DFT results

trigonal Ga6As2PSb3 (P31m), lattice fixed to that of Al6As2PSb3 | SevenNet-l3i5 (machine-learned potential) (remark: without LO-TO splitting) | maximum zone-center phonon frequency (no LO-TO splitting): 313 cm⁻¹
CuFeZr2O6 (R3) | rigid-ion Morse (force field) (remark: without LO-TO splitting) | maximum zone-center phonon frequency (no LO-TO splitting): 826 cm⁻¹
trigonal NbBiSr2Te6 (P-3m1) | MACE-MPA-0 (machine-learned potential) (remark: without LO-TO splitting) | maximum zone-center phonon frequency (no LO-TO splitting): 139 cm⁻¹
tetragonal ordered Ga0.75Al0.25As (I-42m), ε_[100] = +3%, uniaxial | PBEsol+D3 (remark: without LO-TO splitting) | maximum zone-center phonon frequency (no LO-TO splitting): 357 cm⁻¹
orthorhombic AgRe (Cmmm) | PET-OMat-S (machine-learned potential) (remark: without LO-TO splitting) | maximum zone-center phonon frequency (no LO-TO splitting): 175 cm⁻¹
hexagonal ReTaTe4 (P-6m2) | optB88-vdW (remark: without LO-TO splitting) | maximum zone-center phonon frequency (no LO-TO splitting): 208 cm⁻¹
tetragonal RuZrSr2O6 (I4/m) | SevenNet-0 (machine-learned potential) (remark: without LO-TO splitting) | maximum zone-center phonon frequency (no LO-TO splitting): 748 cm⁻¹
monoclinic InSc3O6 (Pc) | SevenNet-0+D3(BJ) (machine-learned potential) (remark: without LO-TO splitting) | maximum zone-center phonon frequency (no LO-TO splitting): 621 cm⁻¹